DFT results

At the r²SCAN level, AlF3 [P4/mbm] shows an electron effective mass of 0.58 mₑ.